Computed values

Ba₂MgSn₇ (P-4m2) | DFT (r2SCAN) | reflectivity at 450 nm: 60 % | reflectivity at 550 nm: 62 % | reflectivity at 633 nm: 61 % | reflectivity at 650 nm: 61 %
SrAgGa₆ (P4/mmm) | DFT (r2SCAN) | reflectivity at 450 nm: 60 % | reflectivity at 550 nm: 61 % | reflectivity at 633 nm: 58 % | reflectivity at 650 nm: 58 %
CeTe (Fm-3m) | r2SCAN+rVV10 | reflectivity at 450 nm: 13 % | reflectivity at 550 nm: 20 % | reflectivity at 633 nm: 45 % | reflectivity at 650 nm: 49 %
MnRuRhZn (F-43m) | DFT (r2SCAN) | reflectivity at 450 nm: 56 % | reflectivity at 550 nm: 56 % | reflectivity at 633 nm: 60 % | reflectivity at 650 nm: 60 %